Simulation summary

Compound, Symmetry, Case, Functional, Remark, Formation energy E_f [eV]
Y6TaNbO14, C2/m, "neutral Y vacancy (site 3 of 3), 44-atom cell, from the pure elements", WC, doubtful: it includes the strain energy of another functional's geometry, 13.64
FrRbMnF6, #216, "neutral Rb-on-Fr antisite (Rb(Fr)), 36-atom supercell, elemental reference states", HSE06, doubtful: it includes the strain energy of another functional's geometry, -0.26